Calculated properties

RPBE//rev-vdW-DF2 gives CH3CH2OH adsorbed on Mo(110) with an Cl precoverage of 8.9 nm⁻² (surface cell area 1.12 nm²) (remark: the same calculation in rev-vdW-DF2 missed its lab check on clean surfaces; it binds differently on the clean surface) a change in E_ads with respect to the pristine surface (positive = less strongly bound) of 0.33 eV.
r²SCAN+rVV10//rev-vdW-DF2 predicts that H2O on CH2CHCH2/Rh(111) at a precoverage of 3.0 CH2CHCH2/nm² (surface cell area 1.01 nm²) (remark: the same calculation in rev-vdW-DF2 missed its lab check on clean surfaces; the slab's lower magnetic state isn't used; it binds differently on the clean surface) has a change in E_ads with respect to the pristine surface (positive = less strongly bound) of 0.23 eV.
optB88-vdW//rev-vdW-DF2 predicts that Ru(C2H5)Cp(CO)2 adsorbed on Ru(10-15) precovered with 1.8 (Cp) per nm² (surface cell area 1.69 nm²) (remark: the same calculation in rev-vdW-DF2 missed its lab check on clean surfaces; it binds differently on the clean surface) has a change in E_ads with respect to the pristine surface (positive = less strongly bound) of 0.14 eV.
r²SCAN+rVV10//rev-vdW-DF2 gives Co(Me-amd)2 adsorbed on Si-terminated CoSi2(111) precovered with 6.1 I per nm² (1.49 nm² cell, Me-amd: N,N'-dimethylacetamidinate) (remark: the same calculation in rev-vdW-DF2 missed its lab check on clean surfaces; an adsorbed state may be short-lived; the search may have missed a lower arrangement of the layer; may be bound too weakly, as this method favours another spin; it binds differently on the clean surface) a change in E_ads with respect to the pristine surface (positive = less strongly bound) of 2.91 eV.